Calculated properties

Ga1 I4 Na3 in No. 139 by r²SCAN -> computed max. energy gap near EF 2.373 eV, computed occupied-unoccupied gap 2.373 eV
Pb5SnTe6 in P-3m1, In substituting for Pb (site 1 of 3), 1 in 15 by HSE06 -> computed max. energy gap near EF 0.517 eV, computed occupied-unoccupied gap 0.000 eV
Al1 As4 In7 P4 in No. 35, neutral Vac_As (next to 4 In), periodic cell with 32 atoms by PBEsol -> computed max. energy gap near EF 0.323 eV, computed occupied-unoccupied gap 0.000 eV
In3Al3PAs5 in R3, Hg substituting for Al (site 3 of 3), 1 in 6 by HSE06 -> computed max. energy gap near EF 1.227 eV, computed occupied-unoccupied gap 0.000 eV